Computed values

| Formula | Space group | Theory | Result |
|---|---|---|---|
| La2Ni3AuGe4 | P-4m2 | r²SCAN | number of 5d electrons per lanthanum atom in filled states 2.3; E$_F$-referenced center of mass of the occupied La 5d partial DOS -2.78 eV; number of 4f electrons per lanthanum atom in filled states 0.2; E$_F$-referenced center of mass of the occupied La 4f partial DOS -1.91 eV; number of 3d electrons per nickel atom in filled states 8.9; E$_F$-referenced center of mass of the occupied Ni 3d partial DOS -1.90 eV |
| ordered Cd$_{0.8}$Zn$_{0.2}$Se | R3m | r2SCAN+rVV10 | density-of-states mass of conduction electrons 0.10 m_0; effective density of states at the conduction band edge at room temperature 8.2e+17 cm⁻³; energy of the next conduction band above the lowest one 1.06 eV; hole mass 0.84 m_0; effective hole mass for density of states calculations 1.6 m_0; effective density of states for holes at room temperature 5.1e+19 cm⁻³ |
| thallium indium bromide TlInBr$_4$ | P2/c | r2SCAN+rVV10 | number of 4p electrons per bromine atom in filled states 5.3; band center ε_4p − E$_{VBM}$ of occupied Br states -1.42 eV |
| dichlorodifluoromethane | Fdd2 | r2SCAN+rVV10 | principal EFG component V$_{zz}$ at the F site 28.7 ×10²¹ V/m²; EFG asymmetry parameter η at the F site 0.00 |